Calculated properties

1. Al2Co6Fe3In in Immm, #71, biaxially strained by -2.4% in the (001) plane: GGA-PBEsol total magnetic moment per atom 1.24 Bohr magnetons per atom
2. NiPS3 in C2/m, #12, biaxially strained by +1% in the (001) plane: LDA total magnetic moment per atom 0.00 Bohr magnetons per atom
3. CrN5Zr4 in I4/m, #87: r²SCAN total magnetic moment per atom 0.30 Bohr magnetons per atom
4. ZrAl3-type MnPd3: WC total magnetic moment per atom 1.16 Bohr magnetons per atom
5. Al2FeMnSn2 in P-4m2, #115: AM05 total magnetic moment per atom 0.34 Bohr magnetons per atom
6. MnSe in P6_3/mmc, #194: MS2 (remark: not the ground state) total magnetic moment per atom 2.37 Bohr magnetons per atom
7. MnFe2 in P-3m1, +0.75% biaxial strain in the (0001) plane: WC total magnetic moment per atom 1.68 Bohr magnetons per atom
8. CrFeNiPt in P4mm, #99, at the lattice parameters of MoFePtNi: WC total magnetic moment per atom 0.94 Bohr magnetons per atom
9. Hf3Mn8Al in R3m: GGA-PBE total magnetic moment per atom 0.00 Bohr magnetons per atom
10. Cr2Cs2F9K in P6_3/mmc, #194: PBE+U total magnetic moment per atom 0.00 Bohr magnetons per atom
11. VFeP2S6 in C2, at 1 GPa: HSE total magnetic moment per atom 0.10 Bohr magnetons per atom
12. CoI2 in C2/m, #12: GGA-PBE total magnetic moment per atom 0.17 Bohr magnetons per atom
13. HfVSe4 in Pc, +0.75% biaxial strain in the (001) plane: LDA total magnetic moment per atom 0.17 Bohr magnetons per atom
14. CrPS4, sheet: GGA-PBEsol total magnetic moment per atom 0.50 Bohr magnetons per atom
15. Ag2Pt3Ru5 in Cmmm, #65, [100] axis strained uniaxially by +1.5%: GGA-PBE total magnetic moment per atom 0.13 Bohr magnetons per atom
16. Ag2Ni3 in R-3m, #166: AM05 total magnetic moment per atom 0.00 Bohr magnetons per atom
17. Ca2CuNiO6 in P4/mmm, #123: BLYP total magnetic moment per atom 0.12 Bohr magnetons per atom
18. CoCuAl in F-43m, +1% biaxial strain in the (111) plane: GGA-PBE total magnetic moment per atom 0.23 Bohr magnetons per atom
19. ordered MnS0.5Se0.5 in P3m1, #156, biaxially strained by -0.8% in the (10-10) plane: GGA-PBEsol (remark: not the ground state) total magnetic moment per atom 2.44 Bohr magnetons per atom
20. CoNiRu in Cm, #8, biaxially strained by +2.4% in the (100) plane: revTPSS total magnetic moment per atom 0.70 Bohr magnetons per atom
21. InTe3V in P3m1, #156, biaxially strained by -1% in the (0001) plane: PBE+D3(BJ) total magnetic moment per atom 0.40 Bohr magnetons per atom
22. As2CaFe2 in I4/mmm, #139, at the lattice parameters of CaPd2As2: RPBE total magnetic moment per atom 0.62 Bohr magnetons per atom
23. Sr2FeOsO6 in I4/mmm: LDA (remark: doubtful) total magnetic moment per atom 0.39 Bohr magnetons per atom
24. SrNi2Mn2O8 in R-3: PBE+U total magnetic moment per atom 0.00 Bohr magnetons per atom